YNi$_{3}$Ga$_{2}$ in P6/mmm by PBE -> calculated density 7.40 g/cm³, energy relative to competing phases 13 meV atom⁻¹, cohesive energy per atom 4.50 eV per atom, DOS at E$_{F}$ 0.53 per eV per atom
K$_{2}$Ba$_{2}$OTe$_{2}$ in I4/mmm by r2SCAN -> calculated density 4.07 g/cm³, energy relative to competing phases 55 meV atom⁻¹, cohesive energy per atom 3.77 eV per atom
Cu$_{3}$InSnSe$_{5}$ in Cm by r2SCAN+rVV10 -> calculated density 5.78 g/cm³, energy relative to competing phases 32 meV atom⁻¹, cohesive energy per atom 3.59 eV per atom, DOS at E$_{F}$ 0.10 per eV per atom
K$_{3}$TcO$_{2}$(CN)$_{4}$ in P-1 by r2SCAN -> calculated density 2.18 g/cm³, cohesive energy per atom 5.16 eV per atom
ZrGeTe$_{4}$ in Cmc2$_{1}$ by PBE -> calculated density 5.80 g/cm³, energy relative to competing phases -22 meV atom⁻¹, cohesive energy per atom 3.79 eV per atom
LaNb$_{6}$Se$_{8}$ in R-3 by PBE -> calculated density 6.66 g/cm³, energy relative to competing phases 110 meV atom⁻¹, cohesive energy per atom 5.38 eV per atom, DOS at E$_{F}$ 0.74 per eV per atom
CdVO$_{3}$Cl in C2/m by r2SCAN+rVV10 -> calculated density 4.91 g/cm³, energy relative to competing phases 22 meV atom⁻¹, cohesive energy per atom 4.78 eV per atom
mercurous tungstate (Hg$_{2}$WO$_{4}$) in C2/c by r2SCAN -> calculated density 9.39 g/cm³, energy relative to competing phases -29 meV atom⁻¹, cohesive energy per atom 4.39 eV per atom
CsEr$_{2}$Cl$_{7}$ in C2 by vdW-DF3-opt2 -> calculated density 4.05 g/cm³, energy relative to competing phases 49 meV atom⁻¹
antimony telluroiodide (SbTeI) in C2/m by r2SCAN+D4 -> calculated density 5.74 g/cm³, energy relative to competing phases -24 meV atom⁻¹ [experiment: SbTeI (orthorhombic): density = 5.96 g/cm³ (X-ray density)]
cubic CaHfF$_{6}$ by PBE -> calculated density 3.49 g/cm³, energy relative to competing phases -80 meV atom⁻¹, cohesive energy per atom 5.78 eV per atom
Ni$_{5}$O$_{6}$ in P4/mmm by r2SCAN+U -> calculated density 6.16 g/cm³, DOS at E$_{F}$ 0.402 per eV per atom
dinickel silicide (Ni$_{2}$Si) in Pnma by r2SCAN -> calculated density 7.56 g/cm³, cohesive energy per atom 5.19 eV per atom, DOS at E$_{F}$ 0.471 per eV per atom [experiment: density = 7.21 g/cm³ (290 K)]
LaRu$_{2}$Ge$_{2}$ in I4/mmm by r2SCAN -> calculated density 8.54 g/cm³, energy relative to competing phases -133 meV atom⁻¹, DOS at E$_{F}$ 0.38 per eV per atom
Ca$_{3}$Pt$_{4}$Ga$_{4}$ in I-43m by r2SCAN -> calculated density 8.58 g/cm³, energy relative to competing phases 14 meV atom⁻¹, cohesive energy per atom 4.59 eV per atom, DOS at E$_{F}$ 0.27 per eV per atom
Ca$_{3}$Ni$_{7}$B$_{2}$ in R-3m by r2SCAN -> calculated density 5.79 g/cm³, cohesive energy per atom 4.58 eV per atom, DOS at E$_{F}$ 0.21 per eV per atom
Li2CuSb in F-43m by r2SCAN+rVV10 -> calculated density 5.36 g/cm³, energy relative to competing phases 32 meV atom⁻¹, cohesive energy per atom 3.01 eV per atom
CrB-type scandium monosilicide by r2SCAN -> calculated density 3.36 g/cm³, energy relative to competing phases -78 meV atom⁻¹, cohesive energy per atom 5.21 eV per atom, DOS at E$_{F}$ 0.49 per eV per atom [experiment: density = 3.363 g/cm³ (X-ray)]
NaCrF4 in Fdd2 by r2SCAN+U -> calculated density 3.45 g/cm³
GdNbIr2Sb2 in I-42d by r2SCAN -> calculated density 11.23 g/cm³, cohesive energy per atom 5.83 eV per atom
MnNi4P in Pmn21 by r2SCAN -> calculated density 7.90 g/cm³, cohesive energy per atom 4.50 eV per atom, DOS at E$_{F}$ 0.569 per eV per atom
MgAuAl in Pnma by r2SCAN -> calculated density 7.64 g/cm³, energy relative to competing phases -28 meV atom⁻¹, cohesive energy per atom 3.43 eV per atom, DOS at E$_{F}$ 0.32 per eV per atom
CaHgIn in P6$_{3}$/mmc by r2SCAN -> calculated density 7.65 g/cm³, cohesive energy per atom 2.19 eV per atom, DOS at E$_{F}$ 0.32 per eV per atom
Na$_{2}$LiAlF$_{6}$ in Fm-3m by PBE -> calculated density 2.88 g/cm³, energy relative to competing phases 37 meV atom⁻¹, cohesive energy per atom 4.55 eV per atom